DFT results

Task: estimate the r2SCAN+rVV10 result for the reaction Si-O + NH3 → Si-NH2 + H-O of one molecule with one Si-O bond in amorphous HfSiO4 (at one 1.62 Å bond picked as typical, with the attacked Si bonded to 4 O, and the leaving O to 2 Si at an angle of 138° to the bond) (remark: this method missed its lab check on reaction energies; a learned potential made the glass; other bonds change too; the search is unsure in glasses with a metal).
Answer: Gibbs free energy of reaction at 25 °C with each gas at 1 bar 1.23 eV, Gibbs free energy of reaction at 400 °C with each gas at 1 bar 1.87 eV and Gibbs free energy of reaction at 900 °C with each gas at 1 bar 2.69 eV